Calculated properties

Q: What does DFT-PBEsol give for CoCuNiSn (F-43m)?
A: The volumetric mass density is 9.717 g/cm³, the nearest-neighbor distance averaged over all atoms is 2.553 Å, the lattice constant a is 5.896 Å and the average nearest-neighbor distance at the 8-coordinate Co site is 2.553 Å.

Q: What does DFT-PBE give for CuAu-ordered In0.5Ga0.5Sb?
A: The volumetric mass density is 5.349 g/cm³, the nearest-neighbor distance averaged over all atoms is 2.754 Å, the lattice constant a is 4.544 Å, the lattice constant c is 6.436 Å and the smallest separation between any gallium atom and another atom is 2.723 Å.

Q: What does DFT-PBE give for PbSrZr2O6 (P4mm)?
A: The volumetric mass density is 6.436 g/cm³, the nearest-neighbor distance averaged over all atoms is 2.164 Å, the lattice constant a is 4.158 Å, the lattice constant c is 8.556 Å and the average nearest-neighbor distance at the 6-coordinate Zr site is 2.111 Å.

Q: What does DFT-PBE give for Ga2AlP3 (C2221)?
A: The volumetric mass density is 3.442 g/cm³, the nearest-neighbor distance averaged over all atoms is 2.381 Å, the lattice constant a is 5.504 Å, the unit-cell parameter b is 16.52 Å and the lattice constant c is 5.506 Å.

Q: What does DFT-PBE give for Co2Cu3Al5 (P4/mmm)?
A: The volumetric mass density is 5.811 g/cm³, the nearest-neighbor distance averaged over all atoms is 2.520 Å, the lattice constant a is 2.887 Å, the lattice constant c is 15.20 Å and the average nearest-neighbor distance at the 14-coordinate Co site is 2.654 Å.

As measured, GeO2 (rutile, P42/mnm) has a density of 6.286 g/cm³ (293 K, X-ray).
Task: estimate the DFT-PBEsol result for ideal β-cristobalite GeO2 (Fd-3m).
Answer: volumetric mass density 2.699 g/cm³

Q: What does DFT-PBE give for Al4P3Sb (Amm2)?
A: The volumetric mass density is 2.914 g/cm³, the nearest-neighbor distance averaged over all atoms is 2.423 Å, the lattice constant a is 4.016 Å, the unit-cell parameter b is 8.049 Å, the lattice constant c is 11.38 Å and the average nearest-neighbor distance at the 4-coordinate Sb site is 2.591 Å.

Q: What does DFT-PBE give for In4N3As (Amm2)?
A: The volumetric mass density is 6.269 g/cm³, the nearest-neighbor distance averaged over all atoms is 2.259 Å, the lattice constant a is 3.705 Å, the unit-cell parameter b is 7.622 Å, the lattice constant c is 10.81 Å and the average nearest-neighbor distance at the 4-coordinate N site is 2.253 Å.

Task: estimate the DFT-PBEsol result for Fe2CoCu (Cmmm).
Answer: volumetric mass density 8.831 g/cm³, nearest-neighbor distance averaged over all atoms 2.493 Å, lattice constant a 4.988 Å, lattice constant c 2.515 Å and average nearest-neighbor distance at the 12-coordinate Cu site 2.497 Å

Q: What does DFT-PBE give for RuRhCo (Imm2)?
A: The volumetric mass density is 11.31 g/cm³, the nearest-neighbor distance averaged over all atoms is 2.582 Å, the lattice constant a is 2.660 Å, the unit-cell parameter b is 3.678 Å, the lattice constant c is 7.890 Å and the average nearest-neighbor distance at the 12-coordinate Rh site is 2.636 Å.

Task: estimate the r2SCAN+D3(BJ) result for phosphorus trichloride (P63).
Answer: volumetric mass density 1.971 g/cm³, nearest-neighbor distance averaged over all atoms 2.056 Å, lattice constant a 6.521 Å and mean distance between the Cl site and its first-shell neighbors 2.056 Å

Task: estimate the DFT-PBEsol result for ordered Al0.25In0.75N (P-43m).
Answer: volumetric mass density 6.306 g/cm³, nearest-neighbor distance averaged over all atoms 2.007 Å, lattice constant a 4.828 Å and average nearest-neighbor distance at the 4-coordinate In site 2.154 Å

Task: estimate the DFT-r2SCAN result for TiTaNbN3 (C2/m).
Answer: volumetric mass density 9.745 g/cm³, nearest-neighbor distance averaged over all atoms 2.144 Å, lattice constant a 5.325 Å, unit-cell parameter b 9.302 Å, lattice constant c 5.318 Å and angle β between the conventional lattice vectors a and c 109.7 deg

Q: What does DFT-PBEsol give for La2MoN2O2 (P-6m2)?
A: The volumetric mass density is 6.950 g/cm³, the nearest-neighbor distance averaged over all atoms is 2.210 Å, the lattice constant a is 3.480 Å, the lattice constant c is 9.878 Å and the average nearest-neighbor distance at the 6-coordinate La site is 2.474 Å.

Task: estimate the DFT-PBE result for B2NSb (Cm).
Answer: volumetric mass density 5.102 g/cm³, nearest-neighbor distance averaged over all atoms 1.701 Å, lattice constant a 6.875 Å, unit-cell parameter b 2.732 Å, lattice constant c 5.455 Å and angle β between the conventional lattice vectors a and c 90.93 deg

Experiment gives PtIn2 (Fm-3m) a density of 10.94 g/cm³ (damiaoite, given as specific gravity) and a = 6.36 Å (CaF2 type).
Q: What does DFT-PBEsol give for fluorite-type PtIn2?
A: The volumetric mass density is 10.89 g/cm³, the nearest-neighbor distance averaged over all atoms is 2.761 Å, the lattice constant a is 6.375 Å and the average nearest-neighbor distance at the 4-coordinate In site is 2.761 Å.

Task: estimate the DFT-PBE result for SiIn (Fm-3m).
Answer: volumetric mass density 5.290 g/cm³, nearest-neighbor distance averaged over all atoms 2.820 Å, lattice constant a 5.640 Å and average nearest-neighbor distance at the 6-coordinate In site 2.820 Å

Task: estimate the DFT-PBE result for Ni3Sn (Pmmn).
Answer: volumetric mass density 9.404 g/cm³, nearest-neighbor distance averaged over all atoms 2.564 Å, lattice constant a 4.275 Å, unit-cell parameter b 5.344 Å, lattice constant c 4.556 Å and average nearest-neighbor distance at the 12-coordinate Ni site 2.638 Å

Task: estimate the DFT-PBE result for ScVMnOs (F-43m) (remark: doubtful).
Answer: volumetric mass density 9.770 g/cm³, nearest-neighbor distance averaged over all atoms 2.660 Å, lattice constant a 6.144 Å and average nearest-neighbor distance at the 8-coordinate Sc site 2.660 Å

Q: What does PBE+D3(BJ) give for ordered GaTe0.5Se0.5 (P-6m2) (ordering with P-6m2 symmetry, 5% of pairs unlike)?
A: The volumetric mass density is 5.274 g/cm³, the nearest-neighbor distance averaged over all atoms is 2.511 Å, the lattice constant a is 3.933 Å and the lattice constant c is 32.53 Å.

Q: What does DFT-PBEsol give for MnFePt4Al2 (R-3m)?
A: The volumetric mass density is 13.83 g/cm³, the nearest-neighbor distance averaged over all atoms is 2.621 Å, the lattice constant a is 4.311 Å, the lattice constant c is 21.15 Å and the average nearest-neighbor distance at the 14-coordinate Fe site is 2.809 Å.

Q: What does DFT-PBE give for GaIn2BP4 (Pm)?
A: The volumetric mass density is 4.294 g/cm³, the nearest-neighbor distance averaged over all atoms is 2.240 Å, the lattice constant a is 6.472 Å, the unit-cell parameter b is 3.861 Å, the lattice constant c is 6.718 Å and the angle β between the conventional lattice vectors a and c is 90.11 deg.

Task: estimate the DFT-PBE result for Ce2Co2AlAs (P4mm).
Answer: volumetric mass density 7.121 g/cm³, nearest-neighbor distance averaged over all atoms 2.609 Å, lattice constant a 4.159 Å, lattice constant c 6.740 Å and mean distance between the Ce site and its first-shell neighbors 3.051 Å

Task: estimate the PBE+D3(BJ) result for ordered Bi2Se0.5Te2.5 (Cm).
Answer: volumetric mass density 8.098 g/cm³, nearest-neighbor distance averaged over all atoms 2.946 Å, lattice constant a 15.38 Å, unit-cell parameter b 4.267 Å, lattice constant c 9.731 Å and angle β between the conventional lattice vectors a and c 94.00 deg